First-principles data

Q: What does r²SCAN give for TiPdGe (space group P-62m) (+1% uniaxial strain along [11-20], other dimensions held)?
A: The lowest q = 0 optical phonon frequency ν_opt (minus sign if imaginary) is 78.30 cm^-1.

Q: What does r²SCAN give for Cs2Al2P2S (space group C2/m) (+2% biaxial strain in the (001) plane, other dimensions held)?
A: The lowest q = 0 optical phonon frequency ν_opt (minus sign if imaginary) is 49.48 cm^-1.

Q: What does r²SCAN give for wurtzite InSb (space group P6_3mc) (-3% biaxial strain in the (0001) plane)?
A: The lowest q = 0 optical phonon frequency ν_opt (minus sign if imaginary) is 29.35 cm^-1, the average κ_L at 300 K is 12.57 W/(m·K), the κ_ph(300 K) perpendicular to the c axis is 11.97 W/(m·K), the c-axis phonon thermal conductivity κ_ph at T = 300 K is 13.77 W/(m·K) and the average lattice thermal conductivity of the isotopically pure crystal at 300 K is 12.63 W/(m·K).
In the lab, InSb (F-43m) shows a thermal conductivity of 18 W/(m K) (1e+17 carriers per cm³, 273 K, n-type). In the lab, unstrained InSb (F-43m) shows a thermal conductivity of 0.17 W/(cm K) (273 K). In the lab, unstrained InSb (zincblende, F-43m) shows a thermal conductivity of 18 W/(m K) (298 K).

Q: What does SevenNet-0+D3(BJ) (machine-learned potential) give for InGaBi2S2 (space group Cm) (+3.38% shear strain between [001] and [010])?
A: The lowest q = 0 optical phonon frequency ν_opt (minus sign if imaginary) is 23.63 cm^-1.

Q: What does GGA-PBEsol give for wurtzite InN (space group P63mc) (+4.5% shear strain between [1-100] and [0001])?
A: The lowest q = 0 optical phonon frequency ν_opt (minus sign if imaginary) is 83.44 cm^-1.

Q: What does SevenNet-l3i5 (machine-learned potential) give for Ga2TaSbO8 (space group Cmmm)?
A: The lowest q = 0 optical phonon frequency ν_opt (minus sign if imaginary) is 86.60 cm^-1.

Q: What does GGA-PBEsol give for NaDyS2 (space group R-3m) (+2% biaxial strain in the (11-20) plane, other dimensions held)?
A: The lowest q = 0 optical phonon frequency ν_opt (minus sign if imaginary) is 104.8 cm^-1.

Q: What does GGA-PBEsol give for TiNiGa (space group P-62m) (+0.5% biaxial strain in the (10-10) plane)?
A: The lowest q = 0 optical phonon frequency ν_opt (minus sign if imaginary) is 129.1 cm^-1.

Q: What does HSE06 give for Ni2CuAl3 (space group Cmmm)?
A: The lowest q = 0 optical phonon frequency ν_opt (minus sign if imaginary) is 77.90 cm^-1.

Q: What does r²SCAN give for Ta3WAs4 (space group C2)?
A: The lowest q = 0 optical phonon frequency ν_opt (minus sign if imaginary) is 106.8 cm^-1.

Task: estimate the MACE-MPA-0 (machine-learned potential) result for TaPt5 (space group C2/m).
Answer: lowest q = 0 optical phonon frequency ν_opt (minus sign if imaginary) 85.68 cm^-1

Q: What does GGA-PBEsol give for GaAl2As2Sb (space group Cm)?
A: The lowest q = 0 optical phonon frequency ν_opt (minus sign if imaginary) is 66.48 cm^-1.